{"compound": "O'3-NaNiO2", "system": "temperature: 300", "method": "Boltzmann equation in the hybrid HSE06", "remark": "without scattering by spins", "mean phonon thermal conductivity at 300 K from Boltzmann transport with the HSE06 hybrid functional [W/(m K)]": 17.53, "lattice thermal conductivity along the least conductive direction at 300 K (BTE, HSE06) [W/(m K)]": 7.56, "κ_ph anisotropy ratio (max/min, 300 K, HSE06-BTE)": 4.41}
{"compound": "C49 Ge2Hf", "method": "Ziman's formula (on r2SCAN's electron-phonon coupling, with PBEsol's spin-orbit correction)", "phonon-limited TCR at 300 K (r2SCAN, including any SOC correction) [% per K]": 0.361}